DFT results

Task: estimate the harmonic transition-state theory on RPBE//rev-vdW-DF2 result for the reaction CH2CCHCH* → CHCHCCH* + H* on Ru(10-15).
Answer: log10 of the forward rate constant in s⁻¹ (200 °C) 8.0, log10 of the forward rate constant in s⁻¹ (300 °C) 8.9, log10 of the forward rate constant in s⁻¹ (400 °C) 9.5 and log10 of the backward rate constant in s⁻¹ (300 °C, per site at unit coverages) 5.8

Task: estimate the harmonic transition-state theory on rev-vdW-DF2 result for dissociation of adsorbed Al(CH3)3Cl into Al(CH3)3* and Cl* on Al-terminated Al3Ta(110) (remark: this method missed its lab check on barriers; only an estimate, as no saddle converged).
Answer: log10 of the forward rate constant in s⁻¹ (200 °C) 9.7, log10 of the forward rate constant in s⁻¹ (300 °C) 10.4, log10 of the forward rate constant in s⁻¹ (400 °C) 10.8 and log10 of the backward rate constant in s⁻¹ (300 °C, per site at unit coverages) 8.3

Task: estimate the harmonic transition-state theory on RPBE//rev-vdW-DF2 result for ligand loss from Al(CH3CH(CH2)CH3)2Cl* to give Al(CH3CH(CH2)CH3)Cl* and CH3CH(CH2)CH3* on aluminum/scandium-terminated Al3Sc(111).
Answer: log10 of the forward rate constant in s⁻¹ (200 °C) 5.5, log10 of the forward rate constant in s⁻¹ (300 °C) 6.8, log10 of the forward rate constant in s⁻¹ (400 °C) 7.7, log10 of the backward rate constant in s⁻¹ (300 °C, per site at unit coverages) 5.9 and log10 of the reaction probability per collision from the gas (300 °C) -9.9

Q: What does harmonic transition-state theory on optB88-vdW//rev-vdW-DF2 give for the reaction RhCl(CO)2* → RhCl(CO)* + CO* on Rh(111) precovered with 6.0 H per nm² (1.01 nm² cell) (remark: the same calculation in rev-vdW-DF2 missed its lab check on clean surfaces' barriers; the saddle has no imaginary mode on a rigid slab; the saddle is mainly another motion than the bond's breaking; may be too fast, as any rise to the separated fragments isn't counted)?
A: The log10 of the forward rate constant in s⁻¹ (200 °C) is 11.0, the log10 of the forward rate constant in s⁻¹ (300 °C) is 11.3, the log10 of the forward rate constant in s⁻¹ (400 °C) is 11.5 and the log10 of the reaction probability per collision from the gas (300 °C, if the layer doesn't block it) is 0.0.

Q: What does harmonic transition-state theory on optB88-vdW//rev-vdW-DF2 give for the reaction CH3CH* → CH3C* + H* on Al-terminated Al3Ti(110) (remark: the same calculation in rev-vdW-DF2 missed its lab check on barriers)?
A: The log10 of the forward rate constant in s⁻¹ (200 °C) is 8.8, the log10 of the forward rate constant in s⁻¹ (300 °C) is 9.5, the log10 of the forward rate constant in s⁻¹ (400 °C) is 10.1 and the log10 of the backward rate constant in s⁻¹ (300 °C, per site at unit coverages) is 10.3.

Task: estimate the harmonic transition-state theory on RPBE//rev-vdW-DF2 result for MoO2Br(ads) → MoO2(ads) + Br(ads) on the Mo(110) surface (remark: an earlier saddle may be higher).
Answer: log10 of the forward rate constant in s⁻¹ (200 °C) 10.0, log10 of the forward rate constant in s⁻¹ (300 °C) 10.4, log10 of the forward rate constant in s⁻¹ (400 °C) 10.7 and log10 of the backward rate constant in s⁻¹ (300 °C, per site at unit coverages) 6.8

Q: What does harmonic transition-state theory on r2SCAN+rVV10//rev-vdW-DF2 give for the elementary step CHNC* + O* → CNC* + OH* on Co(0001) (remark: the same calculation in rev-vdW-DF2 missed its lab check on barriers)?
A: The log10 of the forward rate constant in s⁻¹ (200 °C, per site at unit coverages) is 1.6, the log10 of the forward rate constant in s⁻¹ (300 °C, per site at unit coverages) is 3.6, the log10 of the forward rate constant in s⁻¹ (400 °C, per site at unit coverages) is 5.1 and the log10 of the backward rate constant in s⁻¹ (300 °C, per site at unit coverages) is 6.1.

Q: What does harmonic transition-state theory on RPBE//rev-vdW-DF2 give for the reaction Ru(tmm)* → Ru(CH2C(CH)CH2)* + H* on Al-terminated RuAl(100) (tmm: trimethylenemethane) (remark: the barrier may be too low, as DFT didn't follow the whole path)?
A: The log10 of the forward rate constant in s⁻¹ (200 °C) is -4.8, the log10 of the forward rate constant in s⁻¹ (300 °C) is -1.8, the log10 of the forward rate constant in s⁻¹ (400 °C) is 0.3 and the log10 of the backward rate constant in s⁻¹ (300 °C, per site at unit coverages) is 4.5.